Formula; Space group; System; Method; Remark; Result
RhTaW2; Fm-3m, #225; -; LDA; -; "average DOS within approximately ±0.2 eV of the Fermi level 1.402 states/eV per atom; mean carrier speed at the Fermi energy 2.649 10⁵ m/s"
CaFeGe2Rh; I-4m2, #119; -; r²SCAN; doubtful; V/N 18 Å3/atom
chalcopyrite As2GeMg; -; -; PBEsol; -; V/N 25 Å3/atom
Cr2Ga2S5Se; Cm, #8; non-spin-polarized; HSE06; -; computed band gap 0.0 eV